{"compound": "OH-terminated m-HfO₂(1̄11) (terminal OH: 2.3 nm⁻², bridging OH: 2.3 nm⁻²)", "system": "Br atom (bonded to Hf of the surface; accepting 2 H bonds from O) of reacted HBr (split into Br (on Hf) and H (on O)), coverage 0.76 × 10¹⁴ cm⁻²", "method": "PBEsol ΔSCF on r2SCAN+rVV10 geometries", "remark": "its lab check passed, but had no case like this; other products may be lower", "Br 3d5/2 core ionization energy (relative to the vacuum level of the surface with no adsorbate, calibrated using one experimental peak) [eV]": 73.80}
{"compound": "clean α-Al₂O₃(0001)", "system": "Cl atom (in Cl2HSi; bonded to Si, and to Al of the surface; one of 2 alike) of reacted SiHCl3 (split into Cl2HSi (on Al and O) and Cl (on Al)), coverage 0.73 × 10¹⁴ cm⁻²", "method": "r2SCAN ΔSCF on r2SCAN+rVV10 geometries", "remark": "its lab check passed, but had no case like this; other products may be lower", "Cl 2p3/2 core ionization energy (relative to the vacuum level of the surface with no adsorbate, calibrated using one experimental peak) [eV]": 205.94}
{"compound": "a-InGaZnO₄ (cooling rate 3 K/ps)", "system": "Zn atom (bonded to 5 O; 3.35 Å from the defect) at an O vacancy holding one H (charge -1; as H on metal; the missing O was bonded to 2 In and 1 Ga; nearest metals Ga at 1.7 Å, In at 1.8 Å, In at 2.2 Å, Ga at 3.3 Å and Zn at 3.5 Å)", "method": "LAK on r2SCAN geometries", "remark": "such values missed their lab check; a learned potential made the glass; it may ionize in a larger cell; metals trap two of the electrons, and in HSE06 such forms are almost never as stable as charge +1", "⁶⁷Zn quadrupole coupling constant (C_Q) [MHz]": -19.1}
{"compound": "amorphous SiO₂ with 4.1 OH per 100 Å² of surface", "system": "reaction Mo(CO)6 → Mo(CO)5* + CO at a full inhibitor layer of HCOOH (bound by HCOOH + OH* → CHO2* + H2O; 4.1 per nm²), less one molecule per cell,, surface cell area 1.45 nm²", "method": "rev-vdW-DF2//r2SCAN+rVV10", "remark": "not checked against measurements; one patch of a glass that a learned potential made; the slab has a lower form", "transition-state energy relative to the separated reactants [eV]": 1.15, "reaction barrier from the adsorbed state [eV]": 1.74, "inhibitor-induced shift in transition-state energy (inhibited minus uninhibited surface, each at its best site) [eV]": 0.63, "E(adsorbed products) − E(separated reactants) [eV]": 0.97, "overall reaction energy, separated reactants to separated products [eV]": 1.07}
{"compound": "CO_ads on ruthenium (101̄1)", "method": "RPBE//rev-vdW-DF2", "remark": "the same calculation in rev-vdW-DF2 missed its lab check on binding energies", "harmonic Gibbs free energy of adsorption at 10 Pa and 200 °C [eV]": -0.48, "harmonic Gibbs free energy of adsorption at 10 Pa and 300 °C [eV]": -0.24, "harmonic Gibbs free energy of adsorption at 10 Pa and 400 °C [eV]": -0.01}
{"compound": "tetragonal (P42/nmc) ZrO2 with La on 6.25% of the cation sites and V on 6.25% of the cation sites", "system": "stress-free, one quasi-random Zr28La2V2O64 cell", "method": "r2SCAN meta-GGA", "remark": "not checked against measurements; the tetragonal cell is distorted, and is tetragonal only on average", "mean high-frequency relative permittivity": 5.10}
{"compound": "thermal ALD of CoSi₂ on Si-terminated CoSi₂(111) using CoCl₂, SiHCl₃ and H₂ in sequence", "system": "doses: 10 Pa for 2 s then 100 Pa for 10 s then 100 Pa for 10 s, with 5 s purges", "method": "a mean-field microkinetic model on r2SCAN+rVV10//rev-vdW-DF2 (worse than guessing on published processes)", "remark": "this model missed its lab check; growth from the precursor alone may be false; some by-products' volatility is assumed; saturation is unsure, as dense layers rebuild the surface; self-limited growth, off the film's composition", "net growth per cycle of cobalt at a deposition temperature of 200 °C [atoms/nm²]": 0.44, "net growth per cycle of silicon at a deposition temperature of 200 °C [atoms/nm²]": 0.00, "net growth per cycle of cobalt at a deposition temperature of 300 °C [atoms/nm²]": 6.9, "net growth per cycle of silicon at a deposition temperature of 300 °C [atoms/nm²]": 1.3}
{"compound": "monoclinic ZrO₂", "space_group": "P2₁/c", "system": "N in an interstitial position (Nᵢ), ground-state configuration in each charge state", "method": "HSE06 hybrid DFT", "remark": "the supercell may bias an open shell's anisotropy; not checked against measurements", "Fermi level above EV at which the stable charge state changes between +2 and +1, for a hydrostatic volume change of -1.5% [eV]": 2.071, "Fermi level above EV at which the stable charge state changes between +2 and +1, for a hydrostatic volume change of +1.5% [eV]": 2.175, "ε(+2/+1) − E_VBM at -2% biaxial (001) strain [eV]": 2.141, "ε(+2/+1) − E_VBM at +2% biaxial (001) strain [eV]": 2.172, "(+2/+1) charge transition level above the VBM at -1% strain under uniaxial stress along [100] [eV]": 2.112, "(+2/+1) charge transition level above the VBM at +1% strain under uniaxial stress along [100] [eV]": 2.117}
{"compound": "Ag substituting for one Pd atom in the first layer of the Pd(100) surface", "method": "rev-vdW-DF2", "Ag height above the topmost atoms of the clean surface [Å]": 0.20, "shift of Ag from its lattice site [Å]": 0.20, "nearest-neighbor Ag–Pd distance [Å]": 2.82, "net charge on silver (Bader partitioning) [e]": 0.11, "maximum host-atom displacement [Å]": 0.05}
{"compound": "the reaction CH3NCH* → CH3NC* + H* on Mo(111)", "method": "harmonic transition-state theory on r2SCAN+rVV10//rev-vdW-DF2", "remark": "the same calculation in rev-vdW-DF2 missed its lab check on barriers", "log10 of the rate constant of the forward reaction in s⁻¹ at 200 °C": 10.2, "log10 of the rate constant of the forward reaction in s⁻¹ at 300 °C": 10.7, "log10 of the rate constant of the forward reaction in s⁻¹ at 400 °C": 11.0, "log10 of the backward rate constant in site⁻¹ s⁻¹ at 300 °C and unit coverages": 6.2}
{"compound": "GaAs", "space_group": "F4̄3m", "system": "Ga-site Cu at the 30° As-core Shockley partial, Burgers vector 1/6⟨112⟩, line along ⟨110⟩, glide plane (111), core structure: glide set, with its core atoms paired along the line, one defect per 16.0 Å of line", "method": "r2SCAN meta-GGA", "remark": "this method missed its lab check in Si", "defect–dislocation binding energy for q = 0, positive for attraction [eV]": 0.84}
{"compound": "wurtzite Al₀.₆₇Sc₀.₃₃N(0001) film sandwiched between two Al(111) electrodes under short-circuit boundary conditions", "system": "8 cation planes thick, ordered alloy with zigzag chains of the rarer cation, fcc Al strained to fit the film, abrupt single-domain model, with 1/3 O added for each outermost cation at its top interface, polarized toward the top interface", "method": "LDA on r2SCAN+rVV10 geometries", "remark": "the same calculation in HSE06 missed its lab check; an electrode reconstructed", "φBn at the interface where P points from the electrode into the film [eV]": 0.62, "electron Schottky barrier height with polarization pointing toward the interface [eV]": 0.50, "φBp at the interface where P points from the electrode into the film [eV]": 2.14, "p-type Schottky barrier with polarisation pointing towards the interface [eV]": 2.26}
{"compound": "outward diffusion of H at the Rh(111) surface", "system": "the most weakly bound atom of an adsorbed layer of 14.2 H atoms/nm² (8 per cell), with the others left on the surface, from its most stable site up to 2.15 Å deep to that on the surface", "method": "BEEF-vdW on rescaled rev-vdW-DF2 geometries", "remark": "not checked against measurements", "overall barrier height excluding zero-point energy [eV]": 0.15}
{"compound": "single H atom on pristine freestanding graphene", "system": "at the top of the permeation barrier", "method": "r2SCAN+rVV10", "remark": "the spin state depends on the k-mesh", "total magnetization [Bohr magnetons]": 0.00}
{"compound": "In₂O₃ in the amorphous state", "system": "O atom (bonded to 3 In at 2.06 to 2.10 Å), defect-free quenched configuration #3", "method": "r2SCAN with semicore states", "remark": "such values missed their lab check; a learned potential made the glass", "nuclear quadrupole coupling constant C_Q of ¹⁷O [MHz]": 4.03}
{"compound": "NiAl", "space_group": "Pm3̄m", "system": "Ar in an interstitial position (Arᵢ), lowest-energy site, Ar coordinated by 4 Ni and 2 Al, relative to Ar gas", "method": "r2SCAN meta-GGA", "remark": "not checked against measurements; the small cell strains the interstitial, raising its energy", "solution energy without ZPE correction [eV]": 11.81, "E_sol (with ZPE) [eV]": 11.86}
{"compound": "diamond (C)", "system": "Au in an interstitial position (Auᵢ), at the chemical-potential limit giving the lowest formation energy, Δμ(Au) = 0 eV (elemental reference)", "method": "r2SCAN with HSE06 band edges", "remark": "a lower state may be missing; not converged with the cell's size; the guest may have taken a host atom's site; not checked against measurements", "formation energy E_f of the defect with charge +1 for a Fermi level at the top of the valence band [eV]": 20.92, "formation energy E_f of the defect with charge -1 for a Fermi level at the top of the valence band [eV]": 27.62, "formation energy with the Fermi level at midgap [eV]": 23.57}
{"compound": "Si", "system": "C–H complex (Cᵢ–Hᵢ), charge 0, C1 symmetry, atom: the defect's C, with 1 H and 3 Si as neighbours", "method": "r2SCAN meta-GGA", "highest single-atom vibrational wavenumber with all other atoms frozen [1/cm]": 897, "Einstein wavenumber along the intermediate principal axis (all other atoms fixed) [1/cm]": 766, "lowest vibrational wavenumber from the single-atom partial Hessian (all other atoms frozen) [1/cm]": 660}
{"compound": "NiSi(010) (clean surface, Pnma indexing, b = shortest axis)", "system": "surface Si atom (bonded to 5 Ni; level with the surface's top heavy atom; one of 4 alike)", "method": "RPBE ΔSCF on r2SCAN+rVV10 geometries", "remark": "its lab check passed, but had no case like this; the thin slab distorts; the surface is metastable, as it has a lower form", "Si 2p3/2 XPS peak position on a Fermi-referenced binding-energy scale calibrated with one measured line [eV]": 99.56, "Si 2p3/2 CLS relative to the substrate component [eV]": -0.11}
{"compound": "neutral Ag atom interacting with a neutral In atom in vacuum", "system": "lowest electronic state found, unrestricted calculation", "method": "scalar-relativistic r2SCAN", "⟨S**2⟩ at r = 0.8 Å": 2.01, "⟨S**2⟩ at r = 0.9 Å": 2.01, "⟨S**2⟩ at r = 1 Å": 2.01, "⟨S**2⟩ at r = 1.1 Å": 2.02, "⟨S**2⟩ at r = 1.2 Å": 2.03, "⟨S**2⟩ at r = 1.3 Å": 2.04}
{"compound": "V_O defect in a stack of m-ZrO₂(010) sandwiched between TiN(001) electrodes, with added O at an areal density of 5.5 nm⁻²", "system": "site in the monoclinic-phase ZrO₂ film with 4 Zr bonds, 9.7 Å from the electrode's outermost plane at interface 2, 9.2×10¹³ cm⁻²", "method": "HSE06 hybrid DFT", "remark": "one site in one model; not checked against measurements", "formation energy with EF at the electrode Fermi level, relative to O₂ molecules [eV]": 6.22, "scavenging energy of this site's O into the electrode onto an inner N site, the displaced N moving towards or into the interface (negative if favorable) [eV]": 5.30, "O scavenging energy, site to pre-existing electrode N vacancy (negative if favorable) [eV]": 1.77, "energy change on moving this site's O atom to the closer interface (negative if energetically favorable) [eV]": 4.62}
{"compound": "AlN(0001) slab in which three of every four top aluminum atoms carry NH₂ and the fourth carries NH₃", "system": "reaction N-H* + MoOF4 → N-MoF4(OH)*, surface cell area 1.00 nm²", "method": "rev-vdW-DF2//r2SCAN+rVV10", "remark": "r2SCAN+rVV10 missed its lab check on barriers; a lower path may exist; other bonds change too; the polar slab has an unscreened field", "transition-state energy relative to the separated reactants [eV]": -0.14}
{"compound": "an O vacancy near the interface of SiO2 on 4H-SiC(11-20)", "system": "2.0 Å into the amorphous SiO2 from interface 1, at a site bonded to 2 Si", "method": "HSE06 hybrid DFT", "remark": "one site in one model; the carrier is trapped on other atoms nearby; this method missed its lab check", "A_iso(C1̄3) at the site of maximum spin density, q = -1 [MHz]": 147.5}
{"compound": "MgO", "space_group": "Fm3̄m", "system": "fully relaxed (001)[110] shear deformation", "method": "r2SCAN meta-GGA", "deformation energy (21% strain in shear) [meV/atom]": 180.4, "deformation energy (24.5% strain in shear) [meV/atom]": 232.9, "deformation energy (26.2% strain in shear) [meV/atom]": 259.1, "deformation energy (28% strain in shear) [meV/atom]": 284.2}